First-principles data

YSc2Au4In (R-3m, no. 166) by r²SCAN -> E_form -0.77 eV per atom
Fe2ZnC (R3m, no. 160) by r²SCAN -> dNN(Fe–C) 1.91 Å, dNN(Fe–Zn) 2.63 Å
La2PtCu5 (Cmcm, no. 63) by r²SCAN -> reflectance at a wavelength of 450 nm 48 %, reflectance at a wavelength of 550 nm 48 %, reflectance at a wavelength of 633 nm 58 %, reflectance at a wavelength of 650 nm 59 %
Rh3Ir3Pt (R-3, no. 148) by r²SCAN -> reflectance at a wavelength of 450 nm 77 %, reflectance at a wavelength of 550 nm 79 %, reflectance at a wavelength of 633 nm 80 %, reflectance at a wavelength of 650 nm 80 %